Crystal, Symmetry, System, Method, Remark, Result
tetragonal GaNbZr, P4/nmm, "(100) face, 7.6 Å slab", r2SCAN+D3(BJ)-ATM, -, computed energy band gap 0.00 eV
cubic AlFe2Ge, Pm-3m, "As_Ge defect (site 1 of 2), 1 out of 8", DFT-PBEsol, -, substitution energy 0.08 eV
wolframite-type MoZnO4, -, "Ag_Zn defect, 1 out of 4", AM05, "doubtful: the moment doesn't fit the electron count, so bands are partly filled on this k-mesh", total spin magnetic moment of the cell 0.718 μB; highest spin magnetic moment among all atomic sites 0.292 μB
monoclinic Sb2Bi2Se3Te3, Cm, -, HSE06+D3, -, volume 30.6 Å3/atom